First-principles data

HSE06 on r2SCAN geometries run on gallium zinc oxide (amorphous, 1 Ga per 2 Zn), Zn atom (bonded to 4 O; to 5 O without the defect; 2.65 Å from the defect) at interstitial H (charge -1; as a hydroxyl; nearest metals Zn at 2.4 Å, Zn at 2.6 Å, Zn at 2.6 Å, Zn at 2.6 Å and Zn at 2.7 Å) (remark: such values missed their lab check; a learned potential made the glass; metals trap two of the electrons, and in HSE06 such forms are almost never as stable as charge +1; includes a lasting rearrangement of the glass) finished: zinc-67 quadrupolar coupling C_Q = 24.8 MHz
HSE06 on r2SCAN geometries run on indium zinc oxide (amorphous, 1 In per 2 Zn), Zn atom (bonded to 4 O at 1.92 to 2.10 Å), sample 5, generated by quenching, no defect introduced (remark: such values missed their lab check; a learned potential made the glass) finished: zinc-67 quadrupolar coupling C_Q = 15.6 MHz
LAK on r2SCAN geometries run on amorphous Ga-Zn oxide (Ga:Zn = 1:1), Zn atom (with a share of the trapped electrons; neighbours O at 1.96, 2.10 and 2.13 Å; nearest metal Ga at 2.59 Å; 1.66 Å from the defect) at an O vacancy (charge 0; the missing O was bonded to 2 Ga and 1 Zn; nearest metals Ga at 1.6 Å, Zn at 1.7 Å, Ga at 2.8 Å, Zn at 3.0 Å and Ga at 3.2 Å) (remark: such values missed their lab check; a learned potential made the glass) finished: zinc-67 quadrupolar coupling C_Q = 29.9 MHz, EFG asymmetry parameter η = 0.87
DFT (r2SCAN) run on gallium zinc oxide (amorphous, 1 Ga per 5 Zn), Zn atom (bonded to 4 O; 3.84 Å from the defect) at an O vacancy holding one H (charge +1; as H on metal; the missing O was bonded to 1 Ga and 2 Zn; nearest metals Zn at 1.7 Å, Zn at 1.9 Å, Ga at 2.4 Å, Zn at 2.8 Å and Zn at 2.8 Å) (remark: such values missed their lab check; a learned potential made the glass) finished: zinc-67 quadrupolar coupling C_Q = -15.4 MHz, EFG asymmetry parameter η = 0.66
HSE06 on r2SCAN geometries run on amorphous In-Zn oxide (In:Zn = 1:5), Zn atom (neighbours O at 1.97, 2.01 and 2.03 Å; H at 1.67 Å; nearest metal Zn at 2.67 Å; 1.67 Å from the defect) at an O vacancy holding one H (charge +1; as H on metal; the missing O was bonded to 4 Zn; nearest metals Zn at 1.9 Å, Zn at 2.0 Å, Zn at 2.2 Å, Zn at 2.3 Å and Zn at 2.7 Å) (remark: such values missed their lab check; a learned potential made the glass) finished: zinc-67 quadrupolar coupling C_Q = 11.3 MHz, EFG asymmetry parameter η = 0.51